Simulation summary

With SG4, we obtain for Sn$_4$Cu$_3$ (C2/m) a D(E) averaged from about 0.2 eV below to about 0.2 eV above E$_F$ of 0.348 states/eV per atom.
Calculations on Ti$_2$CN (Pnnm) (fixed Zr$_2$CN cell) with hybrid DFT (HSE06) yield a D(E) averaged from about 0.2 eV below to about 0.2 eV above E$_F$ of 0.301 states/eV per atom.